BaPSe3 (P2_1/c) / vdW-DF-cx (remark: doubtful: it includes the strain energy of another functional's geometry) / ΔEf -1.1 eV per atom